First-principles data

Q: What does RPBE on r²SCAN geometries give for solute Mn atoms in TiC (titanium monocarbide) (Fm-3m) (rich limits set by the pure elements or spontaneous vacancies, ignoring other compounds) (remark: not checked against measurements)?
A: The equilibrium activation energy of diffusion as an interstitial, from its most stable site (Ti-rich) is 5.30 eV and the equilibrium activation energy of diffusion as an interstitial, from its most stable site (C-rich) is 5.80 eV.